Calculated properties

formula, space group, system, functional, energy of substitution [eV]
ordered NbAs₀.₁₂₅P₀.₈₇₅, #38, "Pb_{P} defect (site 4 of 5), 1 of 14 replaced", DFT-PBEsol, 4.46
LuBiO4, C2/c, "S substituting for O (3-fold site), 1 in 16", SevenNet-0+D3(BJ) (machine-learned potential), 2.63
UAsTe, #129, "Bi_{Te} defect, 1 of 8 replaced", DFT-PBEsol, 1.36
NiTe, #160, "Se_{Te} defect, 1 of 15 replaced", SevenNet-l3i5 (machine-learned potential), -0.05